Simulation summary

## Ca2ZnSi2O7 [P-421m], compare: mixture
PBEsol against the same mixture relaxed again results
PBEsol energy relative to the mixture of competing phases: 12 meV/atom